Computed values

crystal, symmetry, theory, bulk modulus B0 [GPa]
Si2As2Te5, "P-3m1, no. 164", r2SCAN+D4, 37
CuP2, "P21/c, no. 14", r²SCAN, 99
Cd4SeS3, P-43m, r²SCAN, 58
K4SnSi7As12, C2/c, r²SCAN, 36